cubic Sc2Ni6B (No. 225), C replacing B (C(B)), 1 in every 4 substituted by r²SCAN -> cell parameter a 7.505 Å, average nearest-neighbor distance at the 6-coordinate dopant site 1.906 Å, volumetric strain based on volume per atom -0.183 %
Sr2MnZnO2S2 (Cm) by r²SCAN -> cell parameter a 6.816 Å, lattice parameter b 3.941 Å, cell length c 11.61 Å